DFT results

[r²SCAN] Sb substituting for Si at the coincidence interface of tetragonal MoSi2(110) with β-Si3N4(0001), optimal segregation site, A = 0.53 nm² per solute, coincidence lattice of 3:1 surface meshes, azimuthal rotation 29.9°, Si₃N₄ strained by 3.1% and 2.8% (remark: an idealized interface, with no sites tried inside the Si3N4): d_min(Sb-Mo) at the Sb solute = 2.63 Å, d_min(Sb-Si) at the Sb solute = 2.73 Å, d_min(Sb-N) at the Sb solute = 3.09 Å, Bader charge of the antimony solute = 0.00 e, Voronoi volume of the Sb solute = 17.5 Å^3